Crystal, Case, Theory, Remark, Result
"CO2 on mono-H-terminated Ge(100)-(2×1), both dimer atoms carrying one H each", "coverage 0.78 per nm², intact", r²SCAN+rVV10, -, surface distortion energy 0.00 eV; ΔE_def of the adsorbate 0.00 eV; interaction energy of the deformed adsorbate and surface -0.20 eV; non-local van der Waals contribution to the adsorption energy -0.13 eV; ΔE_ZPE on adsorption 0.01 eV; harmonic wavenumber of the highest-frequency adsorbate mode 2405 cm⁻¹
"Si2H6 on hydroxyl-covered wurtzite ZnO(0001), bridging OH density 5.6 nm⁻²", "coverage 0.92 per nm², intact", r²SCAN+rVV10, "the slab has an unscreened polarization field; at best metastable, as a reacted form is lower in r2SCAN+rVV10; a bond of the surface opens", surface distortion energy 2.03 eV; ΔE_def of the adsorbate 1.94 eV; interaction energy of the deformed adsorbate and surface -4.91 eV; non-local van der Waals contribution to the adsorption energy -0.33 eV
"AlMe2(OiPr) adsorbed on W(110), with half a layer of O in threefold hollows (2×1)", "coverage 0.88 per nm², intact", r²SCAN+rVV10, "at best metastable, as a reacted form is lower in r2SCAN+rVV10", surface distortion energy 0.59 eV; ΔE_def of the adsorbate 0.87 eV; interaction energy of the deformed adsorbate and surface -3.89 eV; non-local van der Waals contribution to the adsorption energy -0.71 eV
"SiH2Cl2 adsorbed on GaN(10-10), with one F on each top Ga and one H on each top N", "coverage 1.01 per nm², intact", r²SCAN+rVV10, "at best metastable, as a reacted form is lower in r2SCAN+rVV10", surface distortion energy 0.01 eV; ΔE_def of the adsorbate 0.01 eV; interaction energy of the deformed adsorbate and surface -0.56 eV; non-local van der Waals contribution to the adsorption energy -0.29 eV; ΔE_ZPE on adsorption 0.02 eV; harmonic wavenumber of the highest-frequency adsorbate mode 2310 cm⁻¹
trisilylamine adsorbed on a free monolayer of WS2, "coverage 0.72 per nm², intact", r²SCAN+rVV10, -, surface distortion energy 0.00 eV; ΔE_def of the adsorbate 0.05 eV; interaction energy of the deformed adsorbate and surface -0.50 eV; non-local van der Waals contribution to the adsorption energy -0.38 eV
TaCl5 on fluorinated rutile TiO2(110) (5.2 terminal F and 5.2 bridging F per nm²), "coverage 0.87 per nm², intact", r²SCAN+rVV10, "the surface is metastable, as it has a lower form", surface distortion energy 0.21 eV; ΔE_def of the adsorbate 0.32 eV; interaction energy of the deformed adsorbate and surface -1.27 eV; non-local van der Waals contribution to the adsorption energy -0.50 eV; ΔE_ZPE on adsorption 0.02 eV; harmonic wavenumber of the highest-frequency adsorbate mode 411 cm⁻¹
"Cl2 adsorbed on hydroxylated monoclinic HfO2(001), with 7.6 bridging OH per nm²", "coverage 0.95 per nm², intact", r²SCAN+rVV10, -, surface distortion energy 0.09 eV; ΔE_def of the adsorbate 0.06 eV; interaction energy of the deformed adsorbate and surface -0.77 eV; non-local van der Waals contribution to the adsorption energy -0.22 eV; ΔE_ZPE on adsorption 0.03 eV; harmonic wavenumber of the highest-frequency adsorbate mode 416 cm⁻¹
"NF3 adsorbed on fluorinated bixbyite In2O3(111), with 3.4 bridging F per nm²", "coverage 0.56 per nm², intact", r²SCAN+rVV10, "at best metastable, as a reacted form is lower in r2SCAN+rVV10", surface distortion energy 0.01 eV; ΔE_def of the adsorbate 0.02 eV; interaction energy of the deformed adsorbate and surface -0.47 eV; non-local van der Waals contribution to the adsorption energy -0.21 eV; ΔE_ZPE on adsorption 0.03 eV; harmonic wavenumber of the highest-frequency adsorbate mode 1071 cm⁻¹
"WCl5 adsorbed on bare θ-TaN(0001), ending in Ta", "coverage 1.12 per nm², intact", r²SCAN+rVV10, "partly dissociated, with a bond stretched by over 18%; the surface is metastable, as it has a lower form; at best metastable, as a reacted form is lower in r2SCAN+rVV10", surface distortion energy 0.30 eV; ΔE_def of the adsorbate 2.80 eV; interaction energy of the deformed adsorbate and surface -9.90 eV; non-local van der Waals contribution to the adsorption energy -0.91 eV; ΔE_ZPE on adsorption 0.02 eV; harmonic wavenumber of the highest-frequency adsorbate mode 325 cm⁻¹
"MeOH adsorbed on fluorinated bixbyite Y2O3(111), with 9.3 F per nm²", "coverage 0.52 per nm², intact", r²SCAN+rVV10, one of several forms of this termination, surface distortion energy 0.10 eV; ΔE_def of the adsorbate 0.03 eV; interaction energy of the deformed adsorbate and surface -1.09 eV; non-local van der Waals contribution to the adsorption energy -0.16 eV; ΔE_ZPE on adsorption 0.06 eV; harmonic wavenumber of the highest-frequency adsorbate mode 3769 cm⁻¹
"O3/fluorinated MgO(111), 13.1 nm⁻² bridging F", "coverage 1.09 per nm², intact", r²SCAN+rVV10, -, surface distortion energy 0.00 eV; ΔE_def of the adsorbate 0.00 eV; interaction energy of the deformed adsorbate and surface -0.18 eV; non-local van der Waals contribution to the adsorption energy -0.11 eV; ΔE_ZPE on adsorption 0.02 eV; harmonic wavenumber of the highest-frequency adsorbate mode 1241 cm⁻¹
MgCp2 adsorbed on amorphous Al2O3 with 7.2 F per nm², "coverage 0.90 per nm², intact", r²SCAN+rVV10, "partly dissociated, with a bond stretched by over 18%; one small patch, and a learned potential made the glass; the surface is metastable, as it has a lower form; a bond of the surface opens", surface distortion energy 2.55 eV; ΔE_def of the adsorbate 1.86 eV; interaction energy of the deformed adsorbate and surface -6.17 eV; non-local van der Waals contribution to the adsorption energy -0.51 eV